Task: estimate the LAK result for the $\mathrm{Au_{Ag}}$ defect in B11 TiAg (P4/nmm) (1 in every 16 substituted).
Answer: D(E) averaged from about 0.4 eV below to about 0.4 eV above E$_{F}$ 0.488 states/eV per atom

Task: estimate the PBE result for the neutral $\mathrm{Va_{Ba}}$ defect in cubic Ba$_{2}$ZrTiO$_{6}$ (Fm$\bar{3}$m) (40-atom host supercell, chemical potentials taken from the elemental phases).
Answer: formation enthalpy 8.32 eV

Task: estimate the PBE+D3 result for rhombohedral MgSbSe$_{3}$ (R$\bar{3}$).
Answer: electron effective mass 0.50 m₀

Q: What does r2SCAN+D3(BJ)-ATM give for the neutral $\mathrm{Al_{In}}$ defect (site 1 of 2) in rhombohedral In$_{2}$Ga$_{2}$AlAs$_{5}$ (R3m) (40-atom host supercell, chemical potentials taken from the elemental phases) (remark: doubtful: it includes the strain energy of another functional's geometry)?
A: The formation enthalpy is -0.39 eV.